NbIr3 [Pm-3m, #221], In_{Ir}, site fraction 1/24 by r2SCAN => lattice parameter a 3.919 Å, average nearest-neighbor distance at the 12-coordinate dopant site 2.830 Å, ΔV_atom/V_atom 1.197 %
Mo3Al8 [C2/m], Ga substituting for Al (site 4 of 4), 1 in 24 by r2SCAN => lattice parameter a 9.179 Å, lattice constant b 3.632 Å, c lattice constant 10.03 Å, average nearest-neighbor distance at the 12-coordinate dopant site 2.759 Å, ΔV_atom/V_atom 0.076 %
Sr2SnO4 [P4_2/ncm, #138], S_{O} (site 1 of 3), site fraction 1/16 by r2SCAN => lattice parameter a 5.989 Å, c lattice constant 12.29 Å, average nearest-neighbor distance at the 2-coordinate dopant site 2.399 Å, ΔV_atom/V_atom 5.735 %
Fe4Pt5Ni [P4/mmm, #123], Mn_{Pt} (site 3 of 3), with 10% manganese by r2SCAN => lattice parameter a 2.708 Å, c lattice constant 18.72 Å, average nearest-neighbor distance at the 12-coordinate dopant site 2.714 Å, ΔV_atom/V_atom -0.119 %
LaPd4In2, (101) thin film, around 9 Å in thickness, indices relative to the ordered structure's axes by PBEsol => lattice parameter a 6.795 Å, lattice constant b 8.858 Å, average nearest-neighbour interatomic distance 2.727 Å, thickness excluding van der Waals radii 6.815 Å
TaNb2ReS8 [Imm2], Se substituting for S (site 3 of 4), 1 in 16 by r²SCAN+D3(BJ) => lattice parameter a 3.278 Å, lattice constant b 24.26 Å, c lattice constant 5.678 Å, average nearest-neighbor distance at the 3-coordinate dopant site 2.599 Å, ΔV_atom/V_atom 0.971 %
fluorite-type PtSn2 [Fm-3m, #225], Cd_{Pt}, site fraction 1/8 by r2SCAN => lattice parameter a 6.546 Å, average nearest-neighbor distance at the 8-coordinate dopant site 2.932 Å, ΔV_atom/V_atom 3.040 %
CaAu6Ge2 [P4/mmm, #123] by r2SCAN => lattice parameter a 4.458 Å, c lattice constant 8.680 Å